Simulation summary

O vacancy near the interface of SiO2 on Si3N4 (model 2), 4.2 Å deep in the a-SiO2 layer measured from interface 1, bonded to 2 Si; HSE06 hybrid DFT (remark: one site in one model); total spin magnetisation in charge state +1: 1 Bohr magnetons; shortest distance between Si atoms on opposite sides of the vacancy, charge state +1: 4.04 Å; Hirshfeld spin moment of the Si atom carrying the most spin, charge state +1: 0.67 Bohr magnetons